bare NiSi (010) substrate (Pnma axes, b < a, c), surface Ni atom (bonded to 5 Si, and to Cr of the adsorbate; 0.1 Å above the adsorbate-free surface's top heavy atom) beside reacted Cr(CO)6 (split into C5CrO5 (on Ni and Si) and CO (on Ni)), θ = 0.89 nm⁻² by r2SCAN ΔSCF on r2SCAN+rVV10 geometries (remark: its lab check passed, but had no case like this; the thin slab distorts; the surface is metastable, as it has a lower form; other products may be lower) -> core-level Ni 2p3/2 binding-energy shift (relative to the substrate's own line) -0.76 eV, initial-state part of the Ni 2p3/2 shift (relative to the substrate's own line) -0.56 eV, final-state (screening) part of the Ni 2p3/2 shift (relative to the substrate's own line) -0.20 eV